Computed values

r²SCAN+rVV10 gives the etch step (*N)(*O)2Si(NH2) + HF(g) + HF(g) → (*N)(*O)2SiF + HF(g) + NH3(g) (HF replacing NH2, with a second HF as the proton's relay) on Si₂N₂O (amorphous, surface groups per nm²: 1.7 NH₂, 3.4 OH, 3.4 NH) (site: Si, initial bonds: O 1.63 Å, O 1.64 Å, N 1.71 Å, N 1.72 Å, bond broken: 1.71 Å, cell area: 1.18 nm²) (remark: one patch of a glass that a learned potential made; one site of one small amorphous model; the surface is metastable, as it has a lower form) a slab valence band maximum (VBM) including surface states, relative to vacuum, before reaction of -5.58 eV and a slab conduction band minimum (CBM) including surface states, relative to vacuum, before reaction of -1.15 eV. r²SCAN+rVV10 predicts that the reaction Zn(CH3)2(g) → ZnCH3* + CH3* (dissociative adsorption; ZnCH3 goes to the P atom and CH3 to the Ga atom) at two bonded surface atoms (bare Ga and bare P) on adsorbate-free GaP(110) (1.25 nm² supercell) (remark: its k-points omit Γ, so the gap may be too wide) has a highest occupied orbital energy E_HOMO of the unreacted slab (vacuum level at zero) of -5.79 eV and a lowest unoccupied orbital energy of the unreacted slab on the vacuum scale of -3.92 eV. r²SCAN+rVV10 predicts that the etch step (*N)2(*NH)Zr(NH2) + HF(g) + H2O(g) → (*N)2(*NH)ZrF + H2O(g) + NH3(g) (HF replacing NH2, with H2O as the proton's relay; Zr in place of the reacting Si atom; the site also has a dative bond to *NH) on (0001)-oriented β-Si₃N₄ covered by NH₂ and NH species at respective areal densities of 6.0 and 6.0 per nm² (1.50 nm² surface cell) has a slab valence band maximum (VBM) including surface states, relative to vacuum, before reaction of -4.28 eV, a slab conduction band minimum (CBM) including surface states, relative to vacuum, before reaction of -0.63 eV, a vacuum-referenced energy of the slab's highest occupied state after reaction and desorption of any volatile product of -4.55 eV and a vacuum-referenced energy of the slab's lowest unoccupied state after reaction and desorption of any volatile product of -0.72 eV. r²SCAN+rVV10 predicts that the reaction O-H* + SiMe3(NHSiMe3) → O-SiMe3* + SiMe3(NH2) (first ligand exchange) on OH-covered a-InGaZnO₄ with 6.9 OH sites per nm² (1.16 nm² supercell) (remark: one patch of a glass that a learned potential made) has an E_HOMO − E_vac of the slab after the reaction step with any gaseous product removed of -5.76 eV, a vacuum-referenced LUMO level of the slab after the step and desorption of any gaseous product of -3.91 eV and a Δμ_⊥ per cell after the step vs. the surface before it (positive outward, any gas product removed) of 0.06 e Å. r²SCAN+rVV10 predicts that a neutral As atom on N's site in clean AlN(0001)-2×2 with Al adatoms (1.00 nm² cell) (remark: includes a rearrangement of the surface; its k-points omit Γ, so the gap may be too wide) has an energy of the highest occupied slab level, As in the second atomic layer, vacuum-referenced of -4.19 eV, an E_LUMO of the slab with As in the second atomic layer, referenced to the vacuum level of -3.04 eV, a highest occupied level of the slab (with As in the fourth atomic layer, relative to vacuum) of -4.40 eV and a lowest unoccupied level of the slab (with As in the fourth atomic layer, relative to vacuum) of -3.05 eV. r²SCAN+rVV10 predicts that the etch step (*Cl)2(*O)2AlCl → the surface without it + AlCl3(g) (AlCl3 leaving; once the site has reacted with 3 HCl) on clean alpha-Al₂O₃ (11̄02) (1.22 nm² surface cell) (remark: other bonds change too) has a vacuum-referenced energy of the slab's highest occupied state after reaction and desorption of any volatile product of -6.29 eV, a vacuum-referenced energy of the slab's lowest unoccupied state after reaction and desorption of any volatile product of -1.58 eV and a change in supercell dipole along the outward surface normal, from the pre-reaction surface to the post-reaction surface free of gaseous products of 0.70 e Å. r²SCAN+rVV10 gives the etch step CH3F(g) → CH3 (on 1 As) + F (on 1 Ga) (CH3F breaking its C-F bond) on bare In0.5Ga0.5As(110) (1.46 nm² cell) (remark: its k-points omit Γ, so the gap may be too wide; the alloy is an ordered stand-in) a slab valence band maximum (VBM) including surface states, relative to vacuum, before reaction of -5.39 eV and a slab conduction band minimum (CBM) including surface states, relative to vacuum, before reaction of -3.75 eV. r²SCAN+rVV10 gives the reaction Ga-O-H* + ZrCl4 → Ga-O-ZrCl3* + HCl (next cycle's ligand exchange; following O-H* + GaMe3 → O-GaMe2* + CH4 and then O-GaMe2* + H2O → O-GaMe(OH)* + CH4 and then O-GaMe(OH)* + H2O → O-Ga(OH)2* + CH4; the grafted Ga is bonded to one O and one OH of the surface) on α-cristobalite SiO2(101) with 4.9 single silanols per nm² (1.63 nm² cell) (remark: the starting surface has a lower form) an E_HOMO − E_vac of the slab after the reaction step with any gaseous product removed of -7.99 eV, a vacuum-referenced LUMO level of the slab after the step and desorption of any gaseous product of -3.05 eV and a Δμ_⊥ per cell after the step vs. the surface before it (positive outward, any gas product removed) of -0.80 e Å. r²SCAN+rVV10 predicts that the etch step Cl2(g) → Cl (on 1 O and 2 Zr) + Cl (on 1 Zr) (Cl2 breaking its Cl-Cl bond) on adsorbate-free monoclinic ZrO₂(001) (1.07 nm² surface cell) (remark: the surface is metastable, as it has a lower form) has a slab valence band maximum (VBM) including surface states, relative to vacuum, before reaction of -7.34 eV and a slab conduction band minimum (CBM) including surface states, relative to vacuum, before reaction of -3.37 eV. r²SCAN+rVV10 predicts that the etch step CH2F2(g) → CH2F (on 1 O and 1 Sn) + F (on 1 Sn) (CH2F2 breaking its C-F bond) on clean rutile SnO₂(110) surface (1.29 nm² surface cell) (remark: sensitive to the slab's thickness) has a slab valence band maximum (VBM) including surface states, relative to vacuum, before reaction of -7.83 eV, a slab conduction band minimum (CBM) including surface states, relative to vacuum, before reaction of -6.43 eV and an out-of-plane dipole change per cell at the transition state (relative to the surface before reaction, positive outwards) of 0.32 e Å. r²SCAN+rVV10 gives a neutral In atom on Si's site in clean Si(001)-2×1 with a top layer of P (2.36 nm² supercell) (remark: its k-points omit Γ, so the gap may be too wide) an energy of the highest occupied slab level, In in the second atomic layer, vacuum-referenced of -5.74 eV and an E_LUMO of the slab with In in the second atomic layer, referenced to the vacuum level of -5.48 eV.